First-principles data

| compound | space group | system | method | result | experiment |
|---|---|---|---|---|---|
| As1 Be2 H2 K1 | #63 | - | r2SCAN | volume 15.8 Å³ per atom | - |
| La2Pd2SbAs | P-6m2 | 121Sb Mössbauer spectrum | r2SCAN | isomer shift against InSb (Sb) 2.12 mm/s; quadrupole coupling (Sb) 2.66 mm/s; field gradient Vzz (Sb) -6.07 ×10²¹ V/m²; field gradient's asymmetry (Sb) 0.00 | - |
| CoSi | Pnma | - | r2SCAN | bulk over shear modulus 1.43; longitudinal sound speed 7.71 km/s; transverse sound speed 4.64 km/s; mean sound speed 5.13 km/s; Debye temperature 677 K; minimum lattice thermal conductivity 1.9 W/(m K) | CoSi (phase not stated): Debye temperature = 625 K (from elastic constants, calculated from measured elastic constants) |
| Eu2 F10 Sn1 Sr2 | #139 | - | HSE06 | calculated band gap 1.44 eV | - |
| Al7 Ga3 | #12 | - | r2SCAN | plasma frequency 11.00 eV; rms Fermi velocity 14.3 ×10⁵ m/s; resistivity times mean free path 6.11 ×10⁻¹⁶ Ω m²; lowest plasma frequency 10.65 eV; highest plasma frequency 11.22 eV; resistivity times mean free path along best axis 5.89 ×10⁻¹⁶ Ω m² | - |
| C1 Ga1 Sc2 Ti1 | #123 | - | r2SCAN | permittivity at 633 nm (ε1) 15; permittivity at 633 nm (ε2) 21 | - |
| Cs5FeO4 | P21/c | - | r2SCAN+U+rVV10 | effective density of valence states at 300 K 7.5e+20 per cm³; distance to the next valence band of its spin 0.00 eV; distance to the valence top of the other spin 0.05 eV | - |
| Bi1 Pt2 Te1 | #187 | - | r2SCAN | permittivity at 633 nm (ε1) -11; permittivity at 633 nm (ε2) 18 | - |
| C8H12I2N4Se2 | P-1 | - | r2SCAN with spin–orbit coupling | valence spin splitting 0.00 meV; valence spin splitting coefficient α 0.00 eV Å; conduction spin splitting 0.00 meV; conduction spin splitting coefficient α 0.00 eV Å | - |
| In2 Zn4 Zr3 | #12 | - | r2SCAN | absorption of a small sphere in water (400 to 700 nm) 14 μm²/μm³; absorption of a small sphere in water (700 to 1350 nm) 5.0 μm²/μm³ | - |
| B6 Mg1 O12 Ra2 | #148 | - | r2SCAN | electron density of states mass 0.47 m_e; effective density of conduction states at 300 K 8e+18 per cm³; distance to the next conduction band 1.32 eV; hole mass 3.6 m_e; hole density of states mass 10 m_e; effective density of valence states at 300 K 8.5e+20 per cm³ | - |
| Au2 K2 S4 Sn1 | #2 | - | r2SCAN+rVV10 | mean Bader charge (K) 0.84 e; mean Bader charge (Au) 0.03 e; mean Bader charge (Sn) 1.58 e; mean Bader charge (S) -0.83 e | - |
| F12 Ge1 S2 | #58 | - | r2SCAN+rVV10 shifted to the HSE06 gap | refractive index at 589 nm (along a) 1.47; refractive index at 589 nm (along b) 1.49; refractive index at 589 nm (along c) 1.52 | - |
| Fr1 Ga9 Rb2 | #119 | - | r2SCAN | mean Bader charge (Fr) 0.64 e; mean Bader charge (Rb) 0.74 e; mean Bader charge (Ga) -0.24 e | - |
| As1 Ru1 Ti1 | #189 | - | r2SCAN | states at the Fermi level per eV per atom of its element (Ti 3d) 1.61; states at the Fermi level per eV per atom of its element (Ru 4d) 0.91; states at the Fermi level per eV per atom of its element (As 4s) 0.023; states at the Fermi level per eV per atom of its element (As 4p) 0.18 | - |
| Bi4 Fe4 O15 Sr1 Ti1 | #8 | - | r2SCAN+U | field gradient Vzz (Sr) 4.74 ×10²¹ V/m²; field gradient's asymmetry (Sr) 0.31; quadrupole coupling size (Sr) 34.9 MHz; highest NQR line (Sr) 5.77 MHz; field gradient Vzz (Ti) 3.07 ×10²¹ V/m²; field gradient's asymmetry (Ti) 0.33 | - |